Relaxed structures from a DFT study of the Si vacancy on Si-terminated C40 NbSi2(10-11)

They can include metastable forms and reference structures, such as a clean host or a free molecule. Learned potentials proposed many of the starting structures, and made any amorphous part.

A slab (Nb21Si50), relaxed in r2SCAN with the first 33 atoms held:
71
Lattice="7.1914 7.782 0 -7.1914 7.782 0 0 0 24" pbc="T T F"
Nb 1.199 2.395 6.5
Si -5.934 7.565 6.529
Si -1.14 7.565 6.529
Si 3.654 7.565 6.529
Nb -1.198 10.177 6.5
Nb 3.596 10.177 6.5
Si 0 4.656 7.028
Si -2.397 12.438 7.028
Si 2.397 12.438 7.028
Si -3.654 6.863 7.642
Si 1.14 6.863 7.642
Si 5.934 6.863 7.642
Si -1.257 1.638 7.699
Si -3.654 9.42 7.699
Si 1.14 9.421 7.699
Si -2.397 3.845 8.313
Si 2.397 3.845 8.313
Si 0 11.627 8.313
Nb -1.198 6.106 8.841
Nb 3.596 6.106 8.841
Si -5.934 8.718 8.812
Si -1.14 8.718 8.812
Si 3.654 8.718 8.812
Nb 1.199 13.888 8.841
Nb 0 3.143 9.426
Nb -2.397 10.925 9.426
Nb 2.397 10.925 9.426
Si -3.537 5.35 10.04
Si 1.257 5.35 10.04
Nb -3.596 7.962 10.012
Nb 1.199 7.962 10.012
Nb 5.993 7.962 10.012
Si -1.14 13.132 10.04
Si 4.795 10.222 10.527
Si -4.805 10.255 10.511
Si -0.026 10.248 10.555
Si -1.263 4.63 11.155
Si 3.536 4.637 11.163
Si -6.018 7.188 11.239
Si -1.278 7.173 11.213
Si 3.554 7.205 11.228
Si 1.148 12.435 11.174
Si 2.396 9.42 11.828
Si 0.006 1.648 11.867
Si -2.395 9.45 11.851
Si 1.276 6.51 12.23
Si -1.107 14.298 12.235
Nb 3.565 11.668 12.29
Nb 1.199 3.903 12.366
Si -3.531 6.494 12.387
Nb -1.21 11.677 12.48
Nb -4.767 8.747 12.885
Nb 0.024 8.697 12.867
Nb 4.757 8.743 13.028
Si -1.257 3.175 13.425
Nb -1.157 5.708 13.502
Nb 3.61 5.769 13.468
Si 1.24 10.958 13.471
Nb 1.264 13.566 13.545
Si -3.693 10.99 13.595
Si -2.27 8.005 13.994
Si 2.379 8.022 14.032
Si -0.015 0.413 14.108
Si 1.222 5.771 14.505
Si -1.205 13.717 14.529
Si -3.432 5.09 14.689
Si -1.011 10.173 14.717
Si 3.46 10.492 14.707
Si -5.241 7.686 15.262
Si -3.589 9.37 15.408
Si 1.197 9.526 15.478

A slab (Nb21Si50), relaxed in r2SCAN with the first 33 atoms held:
71
Lattice="7.1914 7.782 0 -7.1914 7.782 0 0 0 24" pbc="T T F"
Nb 1.199 2.395 6.5
Si -5.934 7.565 6.529
Si -1.14 7.565 6.529
Si 3.654 7.565 6.529
Nb -1.198 10.177 6.5
Nb 3.596 10.177 6.5
Si 0 4.656 7.028
Si -2.397 12.438 7.028
Si 2.397 12.438 7.028
Si -3.654 6.863 7.642
Si 1.14 6.863 7.642
Si 5.934 6.863 7.642
Si -1.257 1.638 7.699
Si -3.654 9.42 7.699
Si 1.14 9.421 7.699
Si -2.397 3.845 8.313
Si 2.397 3.845 8.313
Si 0 11.627 8.313
Nb -1.198 6.106 8.841
Nb 3.596 6.106 8.841
Si -5.934 8.718 8.812
Si -1.14 8.718 8.812
Si 3.654 8.718 8.812
Nb 1.199 13.888 8.841
Nb 0 3.143 9.426
Nb -2.397 10.925 9.426
Nb 2.397 10.925 9.426
Si -3.537 5.35 10.04
Si 1.257 5.35 10.04
Nb -3.596 7.962 10.012
Nb 1.199 7.962 10.012
Nb 5.993 7.962 10.012
Si -1.14 13.132 10.04
Si -4.801 10.238 10.537
Si -0.024 10.248 10.546
Si 4.792 10.229 10.502
Si -1.256 4.645 11.136
Si 3.557 4.64 11.176
Si -6.039 7.194 11.217
Si -1.279 7.179 11.213
Si 3.547 7.203 11.205
Si 1.151 12.44 11.168
Si 2.378 9.427 11.828
Si 0 1.654 11.874
Si -2.392 9.414 11.859
Si 1.282 6.513 12.227
Nb 3.626 11.634 12.329
Si -1.129 14.325 12.29
Nb 1.195 3.921 12.36
Si -3.543 6.482 12.375
Nb -1.196 11.67 12.474
Nb -4.793 8.679 12.9
Nb 0.012 8.698 12.895
Nb 4.737 8.74 12.95
Si -1.157 3.182 13.437
Si -3.699 10.916 13.435
Nb -1.153 5.75 13.462
Nb 3.621 5.77 13.495
Si 1.253 10.991 13.48
Nb 1.254 13.567 13.492
Si -2.401 8.01 14.015
Si 2.411 8.044 14.03
Si -0.037 0.303 14.059
Si 1.209 5.821 14.502
Si -3.531 5.22 14.64
Si -1.092 13.533 14.571
Si -0.986 10.037 14.789
Si 3.608 10.42 14.75
Si -2.444 11.716 15.28
Si -1.344 1.834 15.413
Si 1.302 9.594 15.481

A slab (Nb21Si50), relaxed in r2SCAN with the first 33 atoms held:
71
Lattice="7.1914 7.782 0 -7.1914 7.782 0 0 0 24" pbc="T T F"
Nb 1.199 2.395 6.5
Si -5.934 7.565 6.529
Si -1.14 7.565 6.529
Si 3.654 7.565 6.529
Nb -1.198 10.177 6.5
Nb 3.596 10.177 6.5
Si 0 4.656 7.028
Si -2.397 12.438 7.028
Si 2.397 12.438 7.028
Si -3.654 6.863 7.642
Si 1.14 6.863 7.642
Si 5.934 6.863 7.642
Si -1.257 1.638 7.699
Si -3.654 9.42 7.699
Si 1.14 9.421 7.699
Si -2.397 3.845 8.313
Si 2.397 3.845 8.313
Si 0 11.627 8.313
Nb -1.198 6.106 8.841
Nb 3.596 6.106 8.841
Si -5.934 8.718 8.812
Si -1.14 8.718 8.812
Si 3.654 8.718 8.812
Nb 1.199 13.888 8.841
Nb 0 3.143 9.426
Nb -2.397 10.925 9.426
Nb 2.397 10.925 9.426
Si -3.537 5.35 10.04
Si 1.257 5.35 10.04
Nb -3.596 7.962 10.012
Nb 1.199 7.962 10.012
Nb 5.993 7.962 10.012
Si -1.14 13.132 10.04
Si -4.786 10.231 10.497
Si 0.001 10.216 10.527
Si 4.786 10.24 10.523
Si 3.552 4.681 11.133
Si -1.267 4.657 11.153
Si -6.054 7.148 11.23
Si -1.252 7.194 11.249
Si 3.529 7.214 11.243
Si 1.132 12.399 11.161
Si 0.026 1.591 11.8
Si -2.406 9.406 11.826
Si 2.364 9.442 11.894
Nb 1.262 3.866 12.325
Si -3.554 6.506 12.336
Nb -1.222 11.67 12.259
Nb -3.575 3.884 12.378
Si 1.195 6.487 12.386
Si -1.177 14.28 12.423
Nb -4.808 8.748 12.914
Nb -0.052 8.765 13.001
Nb 4.788 8.773 12.968
Si -0.998 3.161 13.332
Si -3.522 10.962 13.397
Nb -1.201 5.711 13.531
Nb 3.629 5.745 13.497
Si 1.109 10.969 13.491
Nb 1.226 13.496 13.495
Si 0.035 0.211 13.984
Si 2.352 7.961 13.958
Si -2.441 7.981 14.072
Si 1.25 5.275 14.622
Si 1.266 2.625 14.716
Si -3.6 5.546 14.686
Si -1.33 10.517 14.691
Si -1.12 12.918 14.672
Si -2.677 3.341 14.928
Si -3.641 9.608 15.419
Si -0.923 1.806 15.508

A slab (Nb21Si50), relaxed in r2SCAN with the first 33 atoms held:
71
Lattice="7.1914 7.782 0 -7.1914 7.782 0 0 0 24" pbc="T T F"
Nb 1.199 2.395 6.5
Si -5.934 7.565 6.529
Si -1.14 7.565 6.529
Si 3.654 7.565 6.529
Nb -1.198 10.177 6.5
Nb 3.596 10.177 6.5
Si 0 4.656 7.028
Si -2.397 12.438 7.028
Si 2.397 12.438 7.028
Si -3.654 6.863 7.642
Si 1.14 6.863 7.642
Si 5.934 6.863 7.642
Si -1.257 1.638 7.699
Si -3.654 9.42 7.699
Si 1.14 9.421 7.699
Si -2.397 3.845 8.313
Si 2.397 3.845 8.313
Si 0 11.627 8.313
Nb -1.198 6.106 8.841
Nb 3.596 6.106 8.841
Si -5.934 8.718 8.812
Si -1.14 8.718 8.812
Si 3.654 8.718 8.812
Nb 1.199 13.888 8.841
Nb 0 3.143 9.426
Nb -2.397 10.925 9.426
Nb 2.397 10.925 9.426
Si -3.537 5.35 10.04
Si 1.257 5.35 10.04
Nb -3.596 7.962 10.012
Nb 1.199 7.962 10.012
Nb 5.993 7.962 10.012
Si -1.14 13.132 10.04
Si -4.793 10.239 10.511
Si -0.018 10.249 10.539
Si 4.794 10.223 10.531
Si 1.157 12.445 11.149
Si -1.25 4.616 11.174
Si 3.533 4.649 11.163
Si -6.041 7.21 11.216
Si -1.283 7.153 11.226
Si 3.534 7.199 11.252
Si -2.377 9.446 11.834
Si -0.044 1.645 11.866
Si 2.392 9.396 11.858
Si -1.136 14.31 12.208
Nb 1.224 3.842 12.348
Nb 3.555 11.662 12.275
Si -3.558 6.474 12.405
Si 1.236 6.469 12.388
Nb -1.144 11.713 12.455
Nb -4.771 8.748 12.912
Nb -0.012 8.707 12.884
Nb 4.759 8.739 13.061
Si 1.243 10.961 13.443
Si -1.275 3.177 13.502
Nb -1.173 5.698 13.515
Nb 3.599 5.762 13.488
Si -3.52 10.991 13.491
Nb 1.239 13.571 13.476
Si -2.365 7.973 14
Si 0.121 0.44 14.086
Si 2.319 7.956 14.085
Si -1.213 13.962 14.53
Si -3.535 5.144 14.677
Si 1.231 5.199 14.653
Si -1.173 10.213 14.675
Si 3.453 10.502 14.704
Si 1.431 2.592 14.848
Si -3.508 9.504 15.449
Si 1.109 9.541 15.406

A slab (Nb21Si50), relaxed in r2SCAN with the first 33 atoms held:
71
Lattice="7.1914 7.782 0 -7.1914 7.782 0 0 0 24" pbc="T T F"
Nb 1.199 2.395 6.5
Si -5.934 7.565 6.529
Si -1.14 7.565 6.529
Si 3.654 7.565 6.529
Nb -1.198 10.177 6.5
Nb 3.596 10.177 6.5
Si 0 4.656 7.028
Si -2.397 12.438 7.028
Si 2.397 12.438 7.028
Si -3.654 6.863 7.642
Si 1.14 6.863 7.642
Si 5.934 6.863 7.642
Si -1.257 1.638 7.699
Si -3.654 9.42 7.699
Si 1.14 9.421 7.699
Si -2.397 3.845 8.313
Si 2.397 3.845 8.313
Si 0 11.627 8.313
Nb -1.198 6.106 8.841
Nb 3.596 6.106 8.841
Si -5.934 8.718 8.812
Si -1.14 8.718 8.812
Si 3.654 8.718 8.812
Nb 1.199 13.888 8.841
Nb 0 3.143 9.426
Nb -2.397 10.925 9.426
Nb 2.397 10.925 9.426
Si -3.537 5.35 10.04
Si 1.257 5.35 10.04
Nb -3.596 7.962 10.012
Nb 1.199 7.962 10.012
Nb 5.993 7.962 10.012
Si -1.14 13.132 10.04
Si -4.791 10.223 10.531
Si 4.774 10.245 10.546
Si -0.017 10.251 10.544
Si -1.244 4.659 11.144
Si 3.541 4.619 11.168
Si -6.037 7.21 11.24
Si -1.254 7.203 11.211
Si 3.506 7.165 11.222
Si 1.145 12.425 11.171
Si -0.008 1.622 11.847
Si 2.418 9.45 11.846
Si -2.42 9.44 11.875
Si -3.535 6.529 12.214
Nb 1.156 3.877 12.269
Si -1.131 14.286 12.268
Si 1.25 6.464 12.394
Nb -1.177 11.656 12.445
Nb -3.547 3.928 12.461
Nb 0.041 8.712 12.887
Nb 4.787 8.697 12.909
Nb -4.824 8.744 13.046
Si -1.151 3.174 13.453
Nb 3.617 5.719 13.487
Nb -1.146 5.774 13.467
Si -3.673 10.969 13.504
Si 1.255 10.991 13.538
Nb 1.22 13.561 13.479
Si 2.426 7.959 14.018
Si -0.04 0.237 14.085
Si -2.271 8.153 14.06
Si -3.589 6.085 14.535
Si -1.186 13.487 14.547
Si 1.099 2.739 14.71
Si 1.263 5.158 14.666
Si 3.634 10.217 14.694
Si -1.003 10.174 14.832
Si -1.265 1.799 15.435
Si 1.261 9.482 15.433

A slab (Nb21Si50), relaxed in r2SCAN with the first 33 atoms held:
71
Lattice="7.1914 7.782 0 -7.1914 7.782 0 0 0 24" pbc="T T F"
Nb 1.199 2.395 6.5
Si -5.934 7.565 6.529
Si -1.14 7.565 6.529
Si 3.654 7.565 6.529
Nb -1.198 10.177 6.5
Nb 3.596 10.177 6.5
Si 0 4.656 7.028
Si -2.397 12.438 7.028
Si 2.397 12.438 7.028
Si -3.654 6.863 7.642
Si 1.14 6.863 7.642
Si 5.934 6.863 7.642
Si -1.257 1.638 7.699
Si -3.654 9.42 7.699
Si 1.14 9.421 7.699
Si -2.397 3.845 8.313
Si 2.397 3.845 8.313
Si 0 11.627 8.313
Nb -1.198 6.106 8.841
Nb 3.596 6.106 8.841
Si -5.934 8.718 8.812
Si -1.14 8.718 8.812
Si 3.654 8.718 8.812
Nb 1.199 13.888 8.841
Nb 0 3.143 9.426
Nb -2.397 10.925 9.426
Nb 2.397 10.925 9.426
Si -3.537 5.35 10.04
Si 1.257 5.35 10.04
Nb -3.596 7.962 10.012
Nb 1.199 7.962 10.012
Nb 5.993 7.962 10.012
Si -1.14 13.132 10.04
Si -4.796 10.232 10.504
Si -0.015 10.239 10.539
Si 4.787 10.231 10.512
Si 3.544 4.646 11.149
Si -1.245 4.658 11.158
Si -6.049 7.187 11.213
Si -1.262 7.19 11.242
Si 3.523 7.195 11.225
Si 1.158 12.428 11.164
Si -0.034 1.642 11.829
Si -2.387 9.421 11.904
Si 2.36 9.41 11.87
Si 6.037 6.542 12.236
Nb 1.229 3.852 12.334
Nb 3.615 11.641 12.327
Si -3.569 6.496 12.409
Si 1.232 6.501 12.405
Nb -1.172 11.712 12.369
Nb -4.846 8.747 12.918
Nb 4.784 8.757 12.949
Nb -0.002 8.723 12.975
Si -1.156 3.221 13.423
Nb 3.638 5.74 13.477
Nb -1.183 5.755 13.509
Si -3.539 10.951 13.458
Si 1.192 10.951 13.516
Nb 1.211 13.532 13.486
Si 0.004 0.285 14.038
Si -2.511 7.967 14.095
Si 2.438 7.99 14.052
Si -1.178 13.601 14.506
Si 1.239 5.215 14.63
Si -3.548 5.157 14.653
Si 1.154 2.571 14.757
Si 3.459 10.384 14.755
Si -1.244 1.871 15.39
Si 1.237 9.502 15.443
Si -3.795 9.556 15.387

A slab (Nb21Si50), relaxed in r2SCAN with the first 33 atoms held:
71
Lattice="7.1914 7.782 0 -7.1914 7.782 0 0 0 24" pbc="T T F"
Nb 1.199 2.395 6.5
Si -5.934 7.565 6.529
Si -1.14 7.565 6.529
Si 3.654 7.565 6.529
Nb -1.198 10.177 6.5
Nb 3.596 10.177 6.5
Si 0 4.656 7.028
Si -2.397 12.438 7.028
Si 2.397 12.438 7.028
Si -3.654 6.863 7.642
Si 1.14 6.863 7.642
Si 5.934 6.863 7.642
Si -1.257 1.638 7.699
Si -3.654 9.42 7.699
Si 1.14 9.421 7.699
Si -2.397 3.845 8.313
Si 2.397 3.845 8.313
Si 0 11.627 8.313
Nb -1.198 6.106 8.841
Nb 3.596 6.106 8.841
Si -5.934 8.718 8.812
Si -1.14 8.718 8.812
Si 3.654 8.718 8.812
Nb 1.199 13.888 8.841
Nb 0 3.143 9.426
Nb -2.397 10.925 9.426
Nb 2.397 10.925 9.426
Si -3.537 5.35 10.04
Si 1.257 5.35 10.04
Nb -3.596 7.962 10.012
Nb 1.199 7.962 10.012
Nb 5.993 7.962 10.012
Si -1.14 13.132 10.04
Si -4.797 10.227 10.509
Si 0.005 10.232 10.505
Si 4.781 10.237 10.524
Si -1.242 4.666 11.146
Si 1.146 12.438 11.144
Si 3.551 4.647 11.153
Si -6.049 7.195 11.229
Si -1.264 7.195 11.237
Si 3.514 7.177 11.221
Si -0.021 1.621 11.848
Si -2.422 9.408 11.847
Si 2.399 9.43 11.848
Nb 1.217 3.867 12.32
Nb -1.158 11.639 12.319
Nb -3.557 3.895 12.372
Si 1.222 6.504 12.413
Si -1.148 14.263 12.403
Si -3.566 6.495 12.477
Nb 4.782 8.697 12.914
Nb -4.823 8.778 12.957
Nb -0.002 8.783 12.952
Si -1.186 3.18 13.435
Si -3.538 10.985 13.435
Nb 1.186 13.542 13.446
Nb -1.161 5.743 13.481
Nb 3.607 5.75 13.495
Si 1.279 11.016 13.473
Si -2.378 8.052 14.024
Si -0.008 0.198 14.067
Si 2.401 8.013 14.057
Si -1.161 12.973 14.638
Si 1.228 5.183 14.658
Si 3.645 10.303 14.682
Si 1.156 2.656 14.777
Si -1.26 10.414 14.751
Si -1.24 1.791 15.392
Si -3.599 9.612 15.436
Si 1.165 9.605 15.413

A slab (Nb21Si50), relaxed in r2SCAN with the first 33 atoms held:
71
Lattice="7.1914 7.782 0 -7.1914 7.782 0 0 0 24" pbc="T T F"
Nb 1.199 2.395 6.5
Si -5.934 7.565 6.529
Si -1.14 7.565 6.529
Si 3.654 7.565 6.529
Nb -1.198 10.177 6.5
Nb 3.596 10.177 6.5
Si 0 4.656 7.028
Si -2.397 12.438 7.028
Si 2.397 12.438 7.028
Si -3.654 6.863 7.642
Si 1.14 6.863 7.642
Si 5.934 6.863 7.642
Si -1.257 1.638 7.699
Si -3.654 9.42 7.699
Si 1.14 9.421 7.699
Si -2.397 3.845 8.313
Si 2.397 3.845 8.313
Si 0 11.627 8.313
Nb -1.198 6.106 8.841
Nb 3.596 6.106 8.841
Si -5.934 8.718 8.812
Si -1.14 8.718 8.812
Si 3.654 8.718 8.812
Nb 1.199 13.888 8.841
Nb 0 3.143 9.426
Nb -2.397 10.925 9.426
Nb 2.397 10.925 9.426
Si -3.537 5.35 10.04
Si 1.257 5.35 10.04
Nb -3.596 7.962 10.012
Nb 1.199 7.962 10.012
Nb 5.993 7.962 10.012
Si -1.14 13.132 10.04
Si -4.789 10.244 10.523
Si 4.779 10.233 10.517
Si -0.026 10.251 10.541
Si -1.253 4.684 11.116
Si 3.555 4.653 11.17
Si -6.004 7.174 11.225
Si -1.283 7.208 11.199
Si 3.531 7.203 11.232
Si 1.154 12.415 11.153
Si 0.072 1.555 11.818
Si 2.396 9.433 11.909
Si -2.422 9.469 11.867
Si -1.104 14.305 12.222
Si -3.559 6.532 12.313
Si 1.233 6.5 12.318
Nb -3.591 3.915 12.354
Nb 1.214 3.865 12.379
Nb -1.162 11.695 12.474
Nb -0.025 8.708 12.865
Nb -4.774 8.743 12.96
Nb 4.794 8.658 12.979
Si -1.175 3.125 13.066
Nb -1.181 5.719 13.487
Nb 3.599 5.778 13.479
Si 1.233 10.964 13.523
Nb 1.258 13.537 13.476
Si -3.599 10.99 13.606
Si 0.048 0.299 14.03
Si -2.37 7.964 14.019
Si 2.25 7.983 14.089
Si -1.216 13.808 14.534
Si -3.573 5.582 14.64
Si 1.248 5.554 14.605
Si -1.27 10.066 14.704
Si -2.388 3.519 15.051
Si 0.069 3.562 15.07
Si 0.982 9.553 15.38
Si -3.542 9.449 15.479

A slab (Nb21Si50), relaxed in r2SCAN with the first 33 atoms held:
71
Lattice="7.1914 7.782 0 -7.1914 7.782 0 0 0 24" pbc="T T F"
Nb 1.199 2.395 6.5
Si -5.934 7.565 6.529
Si -1.14 7.565 6.529
Si 3.654 7.565 6.529
Nb -1.198 10.177 6.5
Nb 3.596 10.177 6.5
Si 0 4.656 7.028
Si -2.397 12.438 7.028
Si 2.397 12.438 7.028
Si -3.654 6.863 7.642
Si 1.14 6.863 7.642
Si 5.934 6.863 7.642
Si -1.257 1.638 7.699
Si -3.654 9.42 7.699
Si 1.14 9.421 7.699
Si -2.397 3.845 8.313
Si 2.397 3.845 8.313
Si 0 11.627 8.313
Nb -1.198 6.106 8.841
Nb 3.596 6.106 8.841
Si -5.934 8.718 8.812
Si -1.14 8.718 8.812
Si 3.654 8.718 8.812
Nb 1.199 13.888 8.841
Nb 0 3.143 9.426
Nb -2.397 10.925 9.426
Nb 2.397 10.925 9.426
Si -3.537 5.35 10.04
Si 1.257 5.35 10.04
Nb -3.596 7.962 10.012
Nb 1.199 7.962 10.012
Nb 5.993 7.962 10.012
Si -1.14 13.132 10.04
Si -4.797 10.229 10.486
Si -0.011 10.236 10.524
Si 4.786 10.23 10.503
Si -1.26 4.653 11.144
Si 3.535 4.683 11.13
Si -6.076 7.178 11.219
Si -1.239 7.175 11.234
Si 3.541 7.214 11.214
Si 1.156 12.435 11.158
Si -0.024 1.627 11.83
Si -2.357 9.38 11.866
Si 2.357 9.412 11.869
Nb 1.202 3.874 12.287
Nb 3.613 11.647 12.327
Si -3.569 6.492 12.418
Si 1.25 6.502 12.426
Nb -1.169 11.662 12.368
Si -1.156 14.266 12.423
Nb -4.832 8.734 12.903
Nb 4.793 8.767 12.908
Nb 0.006 8.717 12.971
Si -3.623 10.948 13.21
Si -1.15 3.211 13.412
Nb -1.177 5.742 13.501
Nb 3.625 5.727 13.505
Si 1.179 10.95 13.525
Nb 1.23 13.525 13.482
Si 0.004 0.253 14.008
Si 2.483 8.011 14.047
Si -2.441 7.984 14.05
Si 1.24 5.164 14.63
Si 1.137 2.62 14.724
Si -3.547 5.142 14.657
Si 3.501 10.361 14.742
Si -2.384 11.668 15.007
Si -3.706 9.66 15.296
Si -1.216 1.83 15.382
Si 1.279 9.505 15.454

A slab (Nb21Si50), relaxed in r2SCAN with the first 33 atoms held:
71
Lattice="7.1914 7.782 0 -7.1914 7.782 0 0 0 24" pbc="T T F"
Nb 1.199 2.395 6.5
Si -5.934 7.565 6.529
Si -1.14 7.565 6.529
Si 3.654 7.565 6.529
Nb -1.198 10.177 6.5
Nb 3.596 10.177 6.5
Si 0 4.656 7.028
Si -2.397 12.438 7.028
Si 2.397 12.438 7.028
Si -3.654 6.863 7.642
Si 1.14 6.863 7.642
Si 5.934 6.863 7.642
Si -1.257 1.638 7.699
Si -3.654 9.42 7.699
Si 1.14 9.421 7.699
Si -2.397 3.845 8.313
Si 2.397 3.845 8.313
Si 0 11.627 8.313
Nb -1.198 6.106 8.841
Nb 3.596 6.106 8.841
Si -5.934 8.718 8.812
Si -1.14 8.718 8.812
Si 3.654 8.718 8.812
Nb 1.199 13.888 8.841
Nb 0 3.143 9.426
Nb -2.397 10.925 9.426
Nb 2.397 10.925 9.426
Si -3.537 5.35 10.04
Si 1.257 5.35 10.04
Nb -3.596 7.962 10.012
Nb 1.199 7.962 10.012
Nb 5.993 7.962 10.012
Si -1.14 13.132 10.04
Si -4.789 10.232 10.505
Si -0.013 10.238 10.524
Si 4.792 10.227 10.509
Si 3.543 4.656 11.143
Si 1.155 12.448 11.146
Si -1.243 4.647 11.153
Si -6.059 7.195 11.237
Si -1.28 7.177 11.221
Si 3.539 7.195 11.229
Si -0.025 1.626 11.846
Si -2.396 9.429 11.848
Si 2.376 9.404 11.848
Nb 1.24 3.857 12.319
Nb 3.615 11.648 12.32
Si -3.573 6.505 12.414
Si 1.248 6.481 12.401
Nb -1.16 11.677 12.372
Si -1.17 14.277 12.478
Nb -0.012 8.697 12.915
Nb -4.796 8.783 12.951
Nb 4.765 8.779 12.956
Si -1.141 3.203 13.436
Nb 3.582 5.76 13.446
Si 1.211 10.963 13.436
Nb -1.187 5.75 13.495
Si -3.514 11.016 13.473
Nb 1.235 13.525 13.481
Si 0.019 0.27 14.024
Si -2.393 8.013 14.059
Si 2.39 7.981 14.066
Si 1.235 5.193 14.637
Si -3.566 5.183 14.658
Si -1.15 10.305 14.682
Si 1.139 2.632 14.751
Si 3.556 10.437 14.777
Si -1.2 1.83 15.435
Si -3.629 9.606 15.414
Si 1.157 9.573 15.39

A slab (Nb35Si85), relaxed in r2SCAN with the first 55 atoms held:
120
Lattice="11.9856 7.782 0 -11.9856 7.782 0 0 0 24" pbc="T T F"
Nb -3.596 2.395 6.5
Nb 1.199 2.395 6.5
Si -10.728 7.565 6.529
Si -5.934 7.565 6.529
Si -1.14 7.565 6.529
Si 3.654 7.565 6.529
Si 8.449 7.565 6.529
Nb -5.993 10.177 6.5
Nb -1.199 10.177 6.5
Nb 3.596 10.177 6.5
Si -4.794 4.656 7.028
Si 0 4.656 7.028
Si 4.794 4.656 7.028
Si -2.397 12.438 7.028
Si 2.397 12.438 7.028
Si -8.449 6.863 7.642
Si -3.654 6.863 7.642
Si 1.14 6.863 7.642
Si 5.934 6.863 7.642
Si -1.257 14.645 7.642
Si -1.257 1.638 7.699
Si -8.449 9.421 7.699
Si -3.654 9.42 7.699
Si 1.14 9.421 7.699
Si 5.934 9.421 7.699
Si -2.397 3.845 8.313
Si 2.397 3.845 8.313
Si -4.794 11.627 8.313
Si 0 11.627 8.313
Si 4.794 11.627 8.313
Si 1.257 0.936 8.812
Nb -5.993 6.106 8.841
Nb -1.199 6.106 8.841
Nb 3.596 6.106 8.841
Nb 8.39 6.106 8.841
Si -5.934 8.718 8.812
Si -1.14 8.718 8.812
Si 3.654 8.718 8.812
Si 8.449 8.718 8.812
Nb 1.199 13.888 8.841
Nb -4.794 3.143 9.426
Nb 0 3.143 9.426
Nb 4.794 3.143 9.426
Nb -2.397 10.925 9.426
Nb 2.397 10.925 9.426
Si -3.537 5.35 10.04
Si 1.257 5.35 10.04
Si 6.051 5.35 10.04
Nb -8.39 7.962 10.012
Nb -3.596 7.962 10.012
Nb 1.199 7.962 10.012
Nb 5.993 7.962 10.012
Nb 10.787 7.962 10.012
Si -1.14 13.132 10.04
Si 3.654 13.132 10.04
Si -2.4 2.449 10.508
Si 2.394 2.449 10.508
Si -4.797 10.231 10.508
Si -0.003 10.231 10.508
Si 4.791 10.231 10.508
Si -6.038 4.653 11.156
Si -1.243 4.653 11.156
Si 3.551 4.653 11.156
Si -10.852 7.188 11.237
Si -6.057 7.188 11.237
Si -1.263 7.188 11.237
Si 3.531 7.188 11.237
Si 8.325 7.188 11.237
Si -3.64 12.435 11.156
Si 1.154 12.435 11.156
Si -0.028 1.626 11.854
Si -7.219 9.408 11.854
Si -2.425 9.408 11.854
Si 2.369 9.408 11.854
Si 7.164 9.408 11.854
Nb -3.567 3.865 12.32
Nb 1.227 3.865 12.32
Nb -5.964 11.647 12.32
Nb -1.17 11.647 12.32
Nb 3.624 11.647 12.32
Si -8.363 6.504 12.418
Si -3.569 6.504 12.418
Si 1.225 6.504 12.418
Si 6.02 6.504 12.418
Si -1.172 14.286 12.418
Nb -9.617 8.764 12.956
Nb -4.823 8.764 12.956
Nb -0.029 8.764 12.956
Nb 4.765 8.764 12.956
Nb 9.559 8.764 12.956
Si -1.149 3.205 13.43
Si 3.646 3.205 13.43
Si -3.546 10.987 13.43
Si 1.248 10.987 13.43
Si 6.043 10.987 13.43
Nb -5.975 5.755 13.507
Nb -1.181 5.755 13.507
Nb 3.613 5.755 13.507
Nb 8.407 5.755 13.507
Nb 1.216 13.537 13.507
Si -0.015 0.232 14.062
Si -7.207 8.014 14.062
Si -2.412 8.014 14.062
Si 2.382 8.014 14.062
Si 7.176 8.014 14.062
Si -3.558 5.201 14.652
Si 1.237 5.201 14.652
Si 6.031 5.201 14.652
Si -1.161 12.983 14.652
Si 3.634 12.983 14.652
Si -3.646 2.652 14.761
Si 1.148 2.652 14.761
Si -6.043 10.434 14.761
Si -1.249 10.434 14.761
Si 3.545 10.434 14.761
Si -1.22 1.837 15.419
Si -8.411 9.619 15.419
Si -3.617 9.619 15.419
Si 1.177 9.619 15.419
Si 5.972 9.619 15.419
